Calculated properties

| Crystal | Space group | Case | Theory | Remark | Result |
|---|---|---|---|---|---|
| ScRh2CoB | #123 | - | r²SCAN | - | lattice constant a 4.090 Å; lattice constant c 3.890 Å |
| Sn2Pt3S3Se7 | #156 | neutral selenium vacancy (V(Se)) (site 4 of 7), supercell size: 45 atoms | HSE06 | - | density of states within about 0.4 eV of the Fermi level 0.159 states/eV per atom |
| HfZrAs2S2 | #44 | (1 0 0) surface, slab thickness = 5.3 Å | HSE06 | doubtful: it includes the strain energy of another functional's geometry | surface energy 1.23 J/m2 |
| ordered Hf0.6Zr0.4C | #139 | - | HISS | - | calculated band gap 0.00 eV |
| PtNi3Al4 | #139 | (1 0 0) surface, slab thickness = 4.1 Å | BEEF-vdW | doubtful: it includes the strain energy of another functional's geometry | surface energy 1.57 J/m2 |
| ordered Mg0.5Hg0.5Te | #31 | - | PBEsol | - | bulk modulus 39 GPa |
| Mo5Pt4 | #139 | (1 1 0) surface, slab thickness = 17.7 Å | PBEsol | - | surface energy 2.51 J/m2 |
| Mg4Pt5Sn6 | Cm | neutral Mg-on-Pt antisite (site 4 of 5), 45-atom cell | r²SCAN | - | mean outward shift of the defect site's first shell of neighbours 0.129 Å; largest shift of a host atom 0.203 Å |